DFT results

CeHCl$_2$ [#194] by r2SCAN+rVV10 -> magnetic moment per atom 0.00 μB per atom